Calculations on C2H9MnNO7P2 (space group Cc, #9) with r2SCAN+U+rVV10 yield an electron effective mass m* of 0.71 m0.
Calculations on CoSc2IrO8 (space group Cmmm, #65) with r2SCAN+U yield a 2p-projected electron count per O site in the occupied bands of 4.9 and a centroid of the occupied O 2p PDOS (EF = 0) of -3.06 eV.
Calculations on Zr3Ru2Au (space group P4/mmm, #123) with r2SCAN meta-GGA yield an electronic density of states at the Fermi level N(EF) of 0.60 per eV per atom.
With r2SCAN shifted to the HSE06 gap, we obtain for CaTeF6 (space group Fm-3m, #225) a long-wavelength index of refraction of 1.51, an electronic dielectric constant of 2.27, an optical constant n at 589 nm of 1.53, an Abbe number of 30, a photon energy hν at the 1 per micron onset of direct absorption of 5.75 eV and a theoretical E_onset − Eg of 0.00 eV.
Calculations on Cs2GeSe4 (space group C2/m, #12) with r2SCAN+rVV10 shifted to the HSE06 gap yield a refractive index nb at 589 nm of 2.22, a n(589 nm) at 15° from c of 2.23 and a refractive index at 589 nm in a direction 17° from the a axis of 2.55.
Calculations on La2Co3IrSi4 (space group P-4m2, #115) with r2SCAN meta-GGA yield an enthalpy of formation of -0.77 eV/atom.
Calculations on TaNb2Sn (space group Ama2, #40) with r2SCAN meta-GGA (remark: metallic, and in good metals electrons carry most of the heat) yield an electron thermal conductivity ke at 300 K (WF law) of 4.4 W m-1 K-1, a K/μ of 4.75, a compressional wave velocity of 4.59 km/s, a shear sound velocity of 1.86 km/s, a mean sound speed of 2.11 km/s, a θD of 237 K and a minimum lattice thermal conductivity of 0.66 W m-1 K-1.
With r2SCAN+U, we obtain for BiWO4 (space group Cmcm) a 2p-projected electron count per O site in the occupied bands of 4.9 and a centroid of the occupied O 2p PDOS (EF = 0) of -5.52 eV.
Calculations on MgPdAgAl (space group F-43m) with r2SCAN meta-GGA yield an Im ε_inter at ħω = 0.5 eV of 29, an Im ε_inter at ħω = 0.75 eV of 7.2, an Im ε_inter at ħω = 1 eV of 2.8, an Im ε_inter at ħω = 1.25 eV of 1.4, an Im ε_inter at ħω = 1.5 eV of 0.95 and an Im ε_inter at ħω = 2 eV of 1.4.
With r2SCAN+rVV10, we obtain for LaSbS3 (space group P2_1/c, #14) an elastic tensor component C11 of 37.1 GPa, an elastic tensor component C12 of 20.8 GPa, an elastic tensor component C13 of 17.9 GPa, an elastic tensor component C22 of 80.8 GPa, an elastic tensor component C23 of 24.9 GPa and an elastic tensor component C33 of 46.0 GPa.
With r2SCAN meta-GGA, we obtain for TiMoFe4 (space group F-43m, #216) an EFG Vzz (Ti) of 0.00 ×10²¹ V/m², an EFG Vzz (Mo) of 0.00 ×10²¹ V/m², an EFG Vzz (Fe) of -4.82 ×10²¹ V/m² and a ηQ(Fe) of 0.00.
With r2SCAN+U, we obtain for CoVAsO6 (space group P-31c) a conduction-band density-of-states effective mass of 1.8 m0, a NC (300 K) of 6.2e+19 cm⁻³, a spacing of the two lowest conduction bands in the spin channel of the CBM of 0.04 eV, a hole effective mass of 5.2 m0, a valence band DOS mass of 9.5 m0 and a Nv at 300 K of 7.4e+20 cm⁻³.
Calculations on La4Co2Sn (space group Cc, #9) with r2SCAN meta-GGA yield a N(EF) with SOC of 0.55 per eV per atom.
Calculations on MnRhSnO6 (space group P4_2nm, #102) with r2SCAN+U yield a net magnetization of 0.22 μB per atom.
With r2SCAN meta-GGA, we obtain for La2Pt5Ga3 (space group Ibam) an enthalpy of formation of -1.04 eV/atom.
Calculations on RuRh3Pt4 (space group C2/m) with r2SCAN meta-GGA yield a cell volume per atom of 14.5 Å^3/atom.